Calculated properties

1. intermetallic Au5Sn in R32, point defect Co_Sn, sublattice concentration 1/4: DFT (PBEsol) spin polarisation near the Fermi level -27.50 %, net magnetic moment of the simulation cell (spin only) 1.934 μB, maximum site-projected spin moment 1.863 μB
2. tantalum ruthenium nickel silicide (Ta2RuNiSi2) in R3m, neutral point defect V_Ta (next to 1 Ni and 3 Ru), vs. pure elements, 24 atoms/cell: DFT (LDA) (remark: doubtful: it includes the strain energy of another functional's geometry) ΔE_f 3.4 eV
3. rubidium pentafluoroantimonate in Cmcm, (0 0 1) slab, 10.2 Å thick: DFT (r2SCAN) calculated E_gap 4.9 eV
4. strontium nickel oxide (SrNi4O8) in R-3m, point defect Pd_Ni (site 1 of 2), sublattice concentration 1/8: r2SCAN+rVV10 net magnetic moment of the simulation cell (spin only) 4 μB, maximum site-projected spin moment 0.874 μB
5. indium gallium tungsten oxide (InGaWO6) in P-42_1m, (1 0 0) slab, 9.4 Å thick: hybrid DFT (HSE06) electron affinity (EA) 5.3 eV
6. La2Pt4CuSi3 in C222, Zn substituting for Pt (site 1 of 3), 1 in 12: hybrid DFT (HSE06) substitution energy 1.3 eV
7. barium copper nitride (Ba2CuN2) in I4/mmm, (1 0 0) slab, 8.0 Å thick: DFT (r2SCAN) density of states within about 0.2 eV of the Fermi energy 0.796 states/eV per atom
8. CsNaCd2Sb2 in C2/m: MS1 density of states within about 0.4 eV of the Fermi energy 0.105 states/eV per atom
9. Fe4PtNi, (110) film, about 8 Å thick (on the ordered crystal's own axes): PBEsol+DMFT maximum PM-phase persistent d-shell moment 2.621 μB, largest instantaneous d-shell magnetic moment 2.829 μB
10. In8N7As in Pm, neutral point defect V_In (site 8 of 8), vs. pure elements, 32 atoms/cell: DFT (PBEsol) ΔE_f 0.8 eV
11. Y3PBi2 in P-3m1, (10-10) slab, 14.6 Å thick: N12 density of states within about 0.2 eV of the Fermi energy 0.399 states/eV per atom
12. intermetallic YRh2Zn3 in P6/mmm, neutral point defect V_Zn, vs. pure elements, 36 atoms/cell: PET-OMAD-S (machine-learned potential) ΔE_f 1.9 eV
13. RuSeTe in P2_1/c: DFT (PBEsol) E_form -0.4 eV per atom
14. ordered HfS0.5Te1.5 in Pm, point defect As_Te (site 2 of 3), sublattice concentration 1/12: r2SCAN+D3(BJ) substitution energy 1.0 eV
15. ordered Sn0.4Si0.6 in I-4m2: GAM E_form 0.2 eV per atom
16. Hf2VS4Te2 in C2/m: HSE06+D3(BJ) spin polarisation near the Fermi level 42.12 %, maximum site-projected spin moment 1.779 μB
17. intermetallic YbHg in Pm-3m: DFT (PBEsol) cell length a 3.664 Å; vs observed: a = 3.731 Å (CsCl type)
18. MgCuAs in P3m1, neutral Cu vacancy (7-fold site), 54-atom cell: DFT (LDA) (remark: doubtful: the average over energy may be far from the value at the Fermi level itself, and can even change the other way) density of states within about 0.4 eV of the Fermi energy 0.096 states/eV per atom
19. Ga7PAs5Sb in Cm, neutral point defect V_As (site 2 of 5), vs. pure elements, 42 atoms/cell: DFT (r2SCAN) (remark: doubtful) ΔE_f 3.8 eV
20. intermetallic Rh2CuAl in P4/mmm, point defect Ga_Al, sublattice concentration 1/8: AM05 (remark: doubtful: it includes the strain energy of another functional's geometry) substitution energy 0.6 eV
21. intermetallic TiW2 in I4/mmm, (0 0 1) slab, 9.5 Å thick: hybrid DFT (HSE06) work function Φ 4.0 eV
22. intermetallic Ti2WAl in Fm-3m, neutral point defect W_Al, supercell of 32 atoms: hybrid DFT (HSE06) (remark: doubtful: the average over energy may be far from the value at the Fermi level itself, and can even change the other way) density of states within about 0.4 eV of the Fermi energy 0.649 states/eV per atom
23. ordered Sc0.8Ga0.2N in Immm, (0 1 0) slab, 8.9 Å thick: SCAN+rVV10 electron affinity (EA) 3.1 eV
24. SnSTe in P2_1/c: MS0 median optical transition energy 4.352 eV
25. lead cadmium selenide (PbCdSe2) in R3m, point defect Sb_Se (3-fold site), sublattice concentration 1/14: SCAN+rVV10 net magnetic moment of the simulation cell (spin only) 1 μB, maximum site-projected spin moment 0.222 μB
26. beta-tellurium trioxide, point defect Lu_Te, 25% Lu substitution: TPSS net magnetic moment of the simulation cell (spin only) 3 μB, maximum site-projected spin moment 0.410 μB
27. intermetallic K3NaAu2Bi2 in Pm: RS-DDH calculated largest gap near E_F 1.117 eV, calculated energy separation between the highest filled and lowest empty states 1.117 eV
28. zirconium titanium vanadium nitride (ZrTiV2N4) in R-3m: DFT (PBEsol) bulk modulus 305 GPa
29. NiBi in Cmcm, (100) surface, 3.7 Å film: HSE03+SOC work function Φ 4.3 eV
30. intermetallic Ca8PdAu5 in I-4, neutral point defect N_i, supercell of 28 atoms: DFT (PBEsol) density of states within about 0.4 eV of the Fermi energy 0.517 states/eV per atom
31. intermetallic Nb4W2Mo3 in P-3m1, (11-20) slab, 4.5 Å thick: DFT (PBEsol) work function Φ 4.5 eV
32. Bi3Te2S in P-3m1, Cl substituting for Te (6-fold site), 1 in 12: HSE06+D3(BJ) (remark: doubtful) net magnetic moment of the simulation cell (spin only) 0.500 μB, maximum site-projected spin moment 0.024 μB